Sc5InAl2 (I4/mcm)
functional: r²SCAN
mean Bader basin volume V_Bader of Sc: 14.7 Å³
mean Bader basin volume V_Bader of In: 42.1 Å³
mean Bader basin volume V_Bader of Al: 32.1 Å³

X1-Gd₂SiO₅
functional: r²SCAN
mean Bader basin volume V_Bader of Gd: 14.3 Å³
mean Bader basin volume V_Bader of Si: 2.8 Å³
mean Bader basin volume V_Bader of O: 14.4 Å³